DFT results

formula & symmetry & system & functional & net moment [μB/atom] \\
\hline
VNbO4 & Pc & - & SCAN & 0.3 \\
Cr$_{2}$VO$_{5}$ & #63 & - & DFT (r2SCAN) & 0.9 \\
CoAuAg$_{2}$ & #25 & - & optB88-vdW & 0.4 \\
Fe$_{2}$PtNi & #10 & uniaxial strain ε = +1.5% along [010] & DFT (PBE) & 1.6 \\